Computed values

With LDA, we obtain for a neutral Tl vacancy in rock-salt TlBr (bromine-rich, 32 atoms/cell) (remark: doubtful: it includes the strain energy of another functional's geometry) an energy of formation of 0.09 eV.
With PBE, we obtain for a neutral Sn vacancy in PbAl2SnO6 (space group R3) (40-atom cell, from the pure elements) an energy of formation of 4.72 eV.
Calculations on neutral B at an interstitial site in TiZr2N3 (space group P-3m1) (vs. pure elements, 24 atoms/cell) with PET-MAD-S 1.6 (machine-learned potential) yield an energy of formation of 4.42 eV.
Calculations on a neutral vacancy in Si (vs. pure elements, 32 atoms/cell) with PBE yield an energy of formation of 3.75 eV. Experimentally, Si (Fd-3m) has a vacancy formation energy of 4 eV (single crystal, approximate value, deduced from VH4 complex concentration, quenching of hydrogen-doped samples).
With MACE-MPA-0 (machine-learned potential), we obtain for a neutral Ga vacancy in ordered CuIn0.5Ga0.5O2 (space group P-3m1) (vs. pure elements, 32 atoms/cell) an energy of formation of 5.65 eV.
With PBE, we obtain for a neutral Al vacancy in ordered In0.5Al0.5Sb (space group P-4m2) (vs. pure elements, 32 atoms/cell) (remark: doubtful: it includes the strain energy of another functional's geometry) an energy of formation of 1.44 eV.
Calculations on a neutral Si-on-W antisite (site 1 of 4) in W4Ge3Si5 (space group Pm) (24-atom cell, from the pure elements) with SevenNet-0 (machine-learned potential) yield an energy of formation of 1.85 eV.
With PBEsol, we obtain for a neutral Ga vacancy (site 6 of 6) in Ga6P5As (space group P3m1) (vs. pure elements, 36 atoms/cell) (remark: doubtful) an energy of formation of 2.95 eV.
Calculations on a neutral Ta vacancy in TaNb2C3 (space group P2/m) (24-atom cell, from the pure elements) with PBEsol yield an energy of formation of 5.16 eV.
With r2SCAN, we obtain for a neutral Ga-on-Se antisite (3-fold site) in lacunar spinel GaTa4Se8 (vs. pure elements, 26 atoms/cell) an energy of formation of 2.91 eV.
Calculations on a neutral Cu interstitial in YSc2In2N5 (space group R-3m) (30-atom cell, from the pure elements) with PBEsol yield an energy of formation of 4.43 eV.
With PET-OMat-S (machine-learned potential), we obtain for a neutral vacancy in Ir (vs. pure elements, 27 atoms/cell) an energy of formation of 2.01 eV. In experiments on Ir (Fm-3m), the vacancy formation energy is 1.97 eV.
Calculations on a neutral In-on-Ag antisite in chalcopyrite AgInS2 (space group I-42d) (32-atom cell, from the pure elements) with r2SCAN yield an energy of formation of 0.97 eV.
With PBEsol, we obtain for a neutral C vacancy in Ti2AlC MAX phase (space group P6_3/mmc) (vs. pure elements, 32 atoms/cell) an energy of formation of 3.06 eV.
Calculations on a neutral Mg vacancy (next to 4 Te) in ordered Mg0.4Hg0.6S0.2Te0.8 (space group Cm) (vs. pure elements, 30 atoms/cell) with LDA yield an energy of formation of 3.09 eV.
Calculations on a neutral S vacancy (next to 2 Hf and 1 Zr) in a sheet of ordered Hf0.5Zr0.5S2 (vs. pure elements, 36 atoms/cell) with MACE-MPA-0 (machine-learned potential) yield an energy of formation of 2.31 eV.
Calculations on a neutral Si vacancy (site 1 of 3) in GeSi5 (space group I-4m2) (germanium-rich, 30 atoms/cell) with MS2 (remark: doubtful: it includes the strain energy of another functional's geometry) yield an energy of formation of 4.65 eV.
Calculations on a neutral N vacancy in Ti4CN (space group Cmmm) (vs. pure elements, 24 atoms/cell) with r2SCAN (remark: doubtful: it includes the strain energy of another functional's geometry) yield an energy of formation of 4.91 eV.
Calculations on a neutral Hf vacancy in HfTe2 (space group P-3m1) (27-atom cell, Hf-rich) with MACE-MPA-0 (machine-learned potential) (remark: doubtful: it includes the strain energy of another functional's geometry) yield an energy of formation of 3.82 eV.
Calculations on a neutral Si vacancy in Hf3Si3N8 (space group R3) (vs. pure elements, 28 atoms/cell) with PBEsol yield an energy of formation of 7.84 eV.
Calculations on a neutral O vacancy (site 2 of 2) in Ti3O (space group P-31c) (48-atom cell, Ti-rich) with PET-OMAD-S+D3(BJ) (machine-learned potential) yield an energy of formation of 0.11 eV.
Calculations on a neutral Al vacancy (site 1 of 6) in Al6N5P (space group Cm) (36-atom cell, from the pure elements) with PBE yield an energy of formation of 1.91 eV.
Calculations on a neutral Ni vacancy (next to 6 Fe and 6 Ni) in NiFe (space group Fmmm) (32-atom cell, Ni-rich) with PET-OMat-S (machine-learned potential) yield an energy of formation of 1.76 eV.
With r2SCAN, we obtain for a neutral Na-on-Pd antisite in NaPd3O4 (space group Pm-3n) (vs. pure elements, 32 atoms/cell) an energy of formation of 0.01 eV.
With PBE, we obtain for a neutral Ge vacancy (site 3 of 3) in Si2CGe (space group P3m1) (vs. pure elements, 36 atoms/cell) (remark: doubtful) an energy of formation of -1.91 eV.
With PBEsol, we obtain for neutral interstitial S in ZnS (space group Cm) (zinc-rich, 30 atoms/cell) an energy of formation of 3.92 eV.
With LDA, we obtain for a neutral Nb-on-Ta antisite (site 3 of 3) in Ta5NbN3 (space group Cm) (vs. pure elements, 27 atoms/cell) (remark: doubtful: it includes the strain energy of another functional's geometry) an energy of formation of -0.03 eV.
With r2SCAN, we obtain for a neutral B vacancy in Al3BN4 (space group Cmc2_1) (vs. pure elements, 32 atoms/cell) an energy of formation of 7.50 eV.
With SevenNet-0 (machine-learned potential), we obtain for a neutral Al vacancy (6-fold site) in Pt2Al3 (space group P-3m1) (platinum-rich, 30 atoms/cell) an energy of formation of -0.15 eV.
Calculations on neutral interstitial Ba in BaCu3Ga4 (space group P4/mmm) (vs. pure elements, 32 atoms/cell) with PBEsol (remark: doubtful: it includes the strain energy of another functional's geometry) yield an energy of formation of -0.60 eV.
Calculations on neutral interstitial C in B1 HfC (carbon-rich, 32 atoms/cell) with MACE-MPA-0 (machine-learned potential) (remark: doubtful) yield an energy of formation of 4.15 eV.
With MACE-MPA-0 (machine-learned potential), we obtain for a neutral Y vacancy in Y2Al3N5 (space group R-3m) (40-atom cell, from the pure elements) an energy of formation of 4.77 eV.